[r2SCAN+rVV10] OH-terminated amorphous Al2O3 (7.2 OH nm⁻²), H2 adsorbed on a full inhibitor layer of trichloro(propyl)silane (bound by Si(nPr)Cl3 + H* → SiC3H7Cl2* + HCl; 2.7 per nm²), cell footprint 1.11 nm² (remark: one patch of a glass that a learned potential made; the slab has a lower form): shortest distance from the molecule's H to the surface's Al = 3.15 Å, net Bader charge of the adsorbed molecule = 0.00 e